r2SCAN meta-GGA run on AuYGe (P63mc) finished: net magnetic moment μ = 0.0 μ_B/atom
r2SCAN meta-GGA run on Mg4La3Si4 (Immm) (remark: the magnetic order is undecided) finished: net magnetic moment μ = 0.0 μ_B/atom